DFT results

[GGA-PBEsol] TaNb₂Co₃Ge₂Si [Amm2, orthorhombic]: average distance d_avg from Ta to the 15 nearest atoms = 2.874 Å